First-principles data

compound & system & theory & ionization energy [eV] \\
\hline
SnTiHf$_{2}$S$_{8}$ & two-dimensional crystal & HSE06 hybrid DFT & 6.85 \\